1. bare monoclinic HfO2(-111), ordered monolayer of the sulfonic acid C18H38O3S (R-SO3H → RSO3* + H*, R = octadecyl, H* on a surface anion): rev-vdW-DF2 (remark: this kind of calculation missed its lab check) packing density with the lowest energy per molecule (out of 2.29 and 4.58) 2.29 molecules/nm²
2. (0001)-oriented α-Al2O3 with a hydroxylated surface (15.3 bridging OH sites/nm²), ordered monolayer of the aminosilane C6H17NSi (O-H* + R-SiMe2(NMe2) → O-SiMe2R* + HNMe2, R = ethyl): BEEF-vdW on rev-vdW-DF2 geometries (remark: this kind of calculation missed its lab check) packing density with the lowest energy per molecule (out of 2.04, 2.56 and 3.41) 2.04 molecules/nm²
3. Cu(111) (clean surface), ordered monolayer of the carboxylic acid C12H25NO2 (R-COOH → RCOO* + ½ H2, R = 11-aminoundecyl): BEEF-vdW on rev-vdW-DF2 geometries (remark: this kind of calculation missed its lab check) packing density with the lowest energy per molecule (out of 3.64, 4.55 and 5.21) 3.64 molecules/nm²
4. clean Cu2O(111), ordered monolayer of the carboxylic acid C19H38O2 (R-COOH → RCOO* + H*, R = octadecyl, H* on a surface anion): BEEF-vdW on rev-vdW-DF2 geometries (remark: this kind of calculation missed its lab check; a non-stoichiometric surface may be more stable; at one density or more, not every molecule is bonded to the surface; at one density or more, protons moved, so the layer isn't quite the equation's product; at one density or more, includes a rearrangement of the surface) packing density with the lowest energy per molecule (out of 3.23 and 4.84) 3.23 molecules/nm²